With r2SCAN+rVV10, we obtain for Li and Si co-doped wurtzite GaN (8.33% and 16.7% of cation sites, respectively) (fully relaxed, single Ga36Si8Li4N48 SQS, single domain) (remark: not checked against measurements) an elastic constant C11 of 347 GPa, an elastic constant C12 of 125 GPa, an elastic constant C13 of 91 GPa, an elastic constant C33 of 385 GPa and an elastic constant C44 of 96 GPa.

With HSE06-D3(BJ)//r2SCAN+rVV10, we obtain for a neutral P atom on N's site in clean AlN(11-20) surface (1.07 nm² surface cell) (remark: its k-points omit Γ, so the gap may be too wide) a calculated gap of the thin slab with its surface states (with P in the top atomic layer) of 4.51 eV, a highest occupied level of the slab (with P in the top atomic layer, relative to vacuum) of -6.54 eV, a lowest unoccupied level of the slab (with P in the top atomic layer, relative to vacuum) of -2.02 eV, a calculated gap of the thin slab with its surface states (with P in the second atomic layer) of 4.00 eV, a highest occupied level of the slab (with P in the second atomic layer, relative to vacuum) of -5.89 eV and a lowest unoccupied level of the slab (with P in the second atomic layer, relative to vacuum) of -1.88 eV.

With DFT (r2SCAN), we obtain for F segregated to the coincidence interface between Ir(111) and Ti(0001) (lowest-energy interstitial configuration, solute areal density 1/(1.02 nm²), 16-to-13 surface-cell match at 13.9° rotation, Ti strained 2.7% and 2.7% to fit) (remark: not checked against measurements; an idealized interface, with no sites tried inside the Ti; the interface's composition is only metastable; a lower structure may exist; a lower, rearranged form isn't counted) a segregation energy from a substitutional site in bulk Ir (negative if bound) of -5.63 eV.

With DFT (r2SCAN), we obtain for a Ga atom (bonded to 4 O at 1.77 to 1.92 Å) in low-density amorphous InGaZnO4 (5.53 g/cm³) (quenched, defect-free, sample ID 2) (remark: such values missed their lab check; a learned potential made the glass) a quadrupole coupling C_Q of ⁷¹Ga of 21.2 MHz and a field-gradient asymmetry η of 0.69.